First-principles data

Mg3Y3Au2Cu [P-62m], +2.4% biaxial strain in the (11-20) plane, other dimensions held
functional: DFT (PBEsol)
calculated band gap: 0.0 eV

Ag4Al5 [P-1]
functional: DFT-LDA
calculated band gap: 0.0 eV

VAg3 [Pm-3m]
functional: DFT-LDA
calculated band gap: 0.0 eV

Pb3SnSeTe2S [Pmm2], -0.8% biaxial strain in the (001) plane
functional: HSE06 hybrid DFT
remark: doubtful: the cells may differ in a second way, such as a distortion that only some of them made, so their differences needn't come from the stated change
calculated band gap: 0.4 eV

C12H8N2Te4 [P-1], at 1 GPa
functional: HSE06+D3(BJ)
calculated band gap: 0.0 eV

ZnHgSb [P63mc]
functional: HSE06 hybrid DFT
calculated band gap: 0.0 eV

Ge3SiC4 [P-6m2], +1% uniaxial strain along [11-20]
functional: HSE06 hybrid DFT
calculated band gap: 2.3 eV

Ba2LaRuO6 [R-3], +3% uniaxial strain along [0001]
functional: MGGAC
calculated band gap: 1.2 eV

NaP3O8 [C2/m]
functional: DD-r²SCANH
calculated band gap: 9.1 eV

delafossite YCuO2 [R-3m], -2.4% biaxial strain in the (10-10) plane
functional: GW (G0W0 from PBE)
calculated band gap: 3.6 eV
experiment: unstrained YCuO2 (phase not stated): optical gap 3.5 eV

Fe4CoPd2Ni [I4/mmm], +2.4% biaxial strain in the (001) plane, other dimensions held
functional: DFT (PBEsol)
calculated band gap: 0.0 eV

Ti2Mn4Al3 [P-3m1]
functional: MN15-L
remark: doubtful
calculated band gap: 0.0 eV

MgCdSe2 [P4/mmm]
functional: BEEF-vdW
calculated band gap: 0.0 eV

BiSbTe2O7 [C2]
functional: DFT (PBEsol)
calculated band gap: 2.5 eV

MAX-phase Zr2InN, +1.6% biaxial strain in the (0001) plane, other dimensions held
functional: HSE06 hybrid DFT
calculated band gap: 0.0 eV

WZn6 [Fm-3m]
functional: HSE06 hybrid DFT
calculated band gap: 0.0 eV

Sr2PtZn [R3m]
functional: optB86b-vdW
calculated band gap: 0.0 eV

BaSrZnP2 [Cmc21]
functional: LMBJ
calculated band gap: 1.3 eV

WFe2Pt [I-4m2]
functional: r2SCAN meta-GGA
calculated band gap: 0.0 eV

Sr2HgSn [Pm-3m]
functional: HSE06 hybrid DFT
calculated band gap: 0.0 eV

NaCaIrH6 [P4/nmm]
functional: HSE06 hybrid DFT
calculated band gap: 4.8 eV

Sr5B3O9F [Cm], on the lattice of Ca5B3O9F
functional: HSE06 hybrid DFT
calculated band gap: 6.2 eV

Cu2GeSTe2 [Imm2], +1.5% shear strain between [100] and [010]
functional: r2SCAN meta-GGA
calculated band gap: 0.0 eV

BaLuTe2Cl [P4/mmm]
functional: HSE06 hybrid DFT
calculated band gap: 1.5 eV

Al3NbMo4 [P4/mmm], -1.5% biaxial strain in the (100) plane, other dimensions held
functional: DFT (PBEsol)
calculated band gap: 0.0 eV

Ti4Al3 [P6/mmm], -1% uniaxial strain along [11-20]
functional: HSE06 hybrid DFT
calculated band gap: 0.0 eV

KNaCdSnS4 [I-4], +0.75% shear strain between [100] and [001]
functional: LAK
calculated band gap: 2.8 eV

Pd2TeSe6 [P-31m]
functional: optB88-vdW
calculated band gap: 0.0 eV

Ta2NiAs [P21/m]
functional: DFT (PBEsol)
calculated band gap: 0.0 eV

Sn6SSe4Te [P3m1], on the lattice of Ge6SSe4Te
functional: sX-LDA
calculated band gap: 0.0 eV

CoFe7 [Fm-3m]
functional: MS1
calculated band gap: 0.0 eV

Sn2HgZnS4 [R3m]
functional: EV93
calculated band gap: 0.8 eV